Calculated properties

At the HSE06 level, Mn3GeO8 (Cmmm) shows a formation energy of -1.6 eV/atom.